Within DFT (LDA), AuNi2Sn (space group I4/mmm, tetragonal) is found to have a calculated bandgap energy of 0.00 eV.
CaCd2GeSi (space group I4mm, tetragonal) (at the lattice parameters of CaAg2GeSi) was studied in hybrid DFT (HSE06), where its calculated bandgap energy equals 0.00 eV.
Experiment gives Sn (α (gray tin), Fd-3m) a band gap of 0.0 eV (zero-gap). Within BEEF-vdW, hcp Sn is found to have a calculated bandgap energy of 0.00 eV.
Al2Mg2S3Te2 (space group P-3m1, trigonal) (under 4.5 GPa) was studied in DD-RSH-CAM+SOC, where its calculated bandgap energy equals 2.69 eV.